Relaxed structures from a DFT study of the aqueous cleavage of the In-N bond of InCl2(H2O)-NHIn(OH)2(H2O) (a cluster model of InN) by F⁻; 3 further explicit waters

They can include metastable forms and fragments. Learned potentials proposed many of the starting structures.

The reactants' complex (2 Cl, 1 F, 13 H, 2 In, 1 N and 7 O atoms, charge -1, singlet), relaxed in B3LYP-D4 in a continuum of water:
26
pbc="F F F"
O -3.137 -0.601 1.97
In -1.305 -0.125 1.176
O -0.192 -2.033 1.764
O -2.062 1.964 0.515
N -0.72 -0.528 -0.878
In 0.61 1.005 -1.678
O 1.88 0.698 0.231
Cl -0.792 1.471 -3.727
Cl 2.649 0.462 -2.923
F 2.079 -1.839 0.734
O 1.929 -2.636 -1.766
O 0.072 2.815 -0.753
O 0.154 0.94 2.232
H -3.146 -1.539 2.211
H -0.095 -2.128 2.725
H -1.291 2.393 0.008
H -2.806 1.93 -0.107
H -0.256 -1.44 -0.934
H 2.051 -0.279 0.375
H 0.757 -1.991 1.381
H 2.182 -1.835 -2.255
H -1.548 -0.594 -1.477
H -0.16 3.471 -1.428
H 1.986 -2.36 -0.815
H -0.151 1.845 2.396
H 1.311 0.934 1.025

The products' complex (2 Cl, 1 F, 13 H, 2 In, 1 N and 7 O atoms, charge -1, singlet), relaxed in B3LYP-D4 in a continuum of water:
26
pbc="F F F"
O -1.653 -1.975 0.512
In -1.957 -0.546 -0.964
O -3.624 -0.938 -2.099
O -1.812 1.395 -0.225
N -0.057 -0.755 -2.05
In 2.369 -0.849 0.988
O -0.415 1.606 2.106
Cl 3.386 -1.89 2.947
Cl 4.423 -0.636 -0.431
F 1.582 -2.244 -0.331
O 2.026 1.218 1.003
O 0.322 -1.015 1.938
O 0.687 2.065 -1.236
H -2.434 -2.057 1.08
H -3.949 -0.109 -2.484
H -2.639 1.885 -0.345
H 0.506 1.679 1.753
H 0.57 -1.4 -1.534
H -0.982 1.584 1.293
H 0.395 0.171 -2.066
H -0.161 -1.089 -3.011
H 2.867 1.699 1.023
H -0.407 -1.444 1.383
H -0.022 -0.103 2.129
H -0.243 1.983 -0.924
H 1.217 1.766 -0.454

An intermediate (2 Cl, 1 F, 13 H, 2 In, 1 N and 7 O atoms, charge -1, singlet), relaxed in B3LYP-D4 in a continuum of water:
26
pbc="F F F"
O 4.196 1.028 0.611
In 2.288 0.266 0.601
O 0.988 1.821 0.041
O 1.544 -0.508 2.399
N 1.667 -1.367 -0.663
In -0.537 -1.693 -0.793
O -3.195 1.026 -0.848
Cl -0.492 -3.952 0.3
Cl -0.475 -2.509 -3.174
F -2.65 -1.525 -0.822
O -0.587 0.475 -1.592
O -0.851 -0.83 1.318
O -1.462 1.846 1.258
H 4.832 0.315 0.775
H 1.456 2.611 -0.266
H 1.585 0.143 3.115
H -3.17 0.032 -0.828
H 2.094 -2.237 -0.329
H -3.913 1.274 -1.447
H 2.02 -1.234 -1.615
H 0.007 1.075 -1.048
H -1.494 0.84 -1.486
H -1.17 0.109 1.304
H 0.008 -0.775 1.84
H -0.582 1.98 0.824
H -2.107 1.791 0.525

An intermediate (2 Cl, 1 F, 13 H, 2 In, 1 N and 7 O atoms, charge -1, singlet), relaxed in B3LYP-D4 in a continuum of water:
26
pbc="F F F"
O -2.084 -1.807 2.572
In -0.715 -0.92 1.295
O 0.684 -2.529 0.96
O -2.132 0.98 1.533
N -0.914 -0.649 -0.843
In 0.854 0.046 -1.974
O 1.681 1.191 -0.149
Cl 0.073 -1.168 -4.046
Cl 3.023 0.766 -2.995
F -0.16 1.874 -2.386
O -1.454 2.805 -0.309
O 1.931 -1.794 -1.129
O 0.757 0.368 2.091
H -1.834 -2.734 2.702
H 1.248 -2.674 1.733
H -1.895 1.665 0.843
H -3.066 0.767 1.382
H -1.19 -1.541 -1.264
H 1.357 0.895 0.78
H 2.861 -1.612 -0.923
H -0.879 3.478 0.085
H -1.682 -0.004 -1.046
H 1.491 -2.117 -0.242
H -0.948 2.458 -1.093
H 0.341 1.108 2.559
H 2.649 1.147 -0.133

The products' complex (2 Cl, 1 F, 13 H, 2 In, 1 N and 7 O atoms, charge -1, singlet), relaxed in B3LYP-D4 in a continuum of water:
26
pbc="F F F"
O -1.493 -1.691 -0.247
In -1.571 0.471 -0.962
O -3.448 0.199 -1.795
O -1.367 1.031 1.052
N -1.522 2.637 -1.72
In 2.228 -1.121 1.449
O 1.927 0.586 -0.081
Cl 4.243 -1.856 0.11
Cl 2.473 -2.728 3.377
F 3.244 0.388 2.476
O 0.879 -2.335 0.335
O 0.327 -0.32 2.411
O 0.237 0.106 -1.97
H -2.042 -1.851 0.536
H -3.738 -0.714 -1.646
H -1.205 1.982 1.141
H 2.77 0.857 -0.476
H -1.589 2.674 -2.74
H 1.301 0.372 -0.861
H -0.653 3.112 -1.458
H -2.295 3.195 -1.347
H -0.519 -1.957 0.014
H 1.314 -2.641 -0.475
H 0.51 0.19 3.214
H 0.311 -0.836 -2.185
H -0.323 0.249 1.851

The reactants' complex (2 Cl, 1 F, 13 H, 2 In, 1 N and 7 O atoms, charge -1, singlet), relaxed in B3LYP-D4 in a continuum of water:
26
pbc="F F F"
O -2.766 -0.258 2.664
In -1.156 -0.025 1.408
O -0.256 -2.128 1.711
O -1.762 2.109 0.779
N -1.099 -0.413 -0.702
In 0.55 0.597 -1.819
O 1.933 0.187 -0.001
Cl -0.939 0.769 -3.863
Cl 2.616 1.266 -3.07
F 1.656 -2.431 0.081
O 1.148 -1.637 -2.295
O 0.098 2.494 -0.925
O 0.622 0.745 2.213
H -2.739 -1.145 3.054
H 0.093 -2.26 2.606
H -1.698 2.755 1.5
H -1.037 2.369 0.087
H -1.058 -1.421 -0.874
H 1.965 -0.801 0.103
H 0.523 -2.285 1.077
H 1.369 -2.064 -1.409
H -1.975 -0.098 -1.128
H -0.087 3.158 -1.605
H 1.961 -1.682 -2.823
H 0.523 1.697 2.369
H 1.516 0.501 0.861

A reactant or product on its own (2 Cl, 7 H, 2 In, 1 N and 4 O atoms, singlet), relaxed in B3LYP-D4 in a continuum of water:
16
pbc="F F F"
O 1.449 1.134 -2.695
In 0.02 0.4 -1.43
O -0.053 1.906 0.174
O -1.942 0.134 -1.942
N 0.68 -1.313 -0.288
In -0.035 -1.411 1.753
O -0.065 0.584 2.338
Cl 1.431 -2.674 3.185
Cl -2.232 -2.399 1.76
H 1.02 1.596 -3.432
H 0.714 2.503 0.166
H 0.394 -2.168 -0.777
H -0.067 1.439 1.101
H 1.706 -1.327 -0.278
H -0.806 0.775 2.934
H -2.212 0.821 -2.571
